Simulation summary

FeSbO4 (space group I41md)
functional: MACE-MPA-0 (machine-learned potential)
remark: without LO-TO splitting
maximum zone-center phonon frequency (no LO-TO splitting): 677 cm⁻¹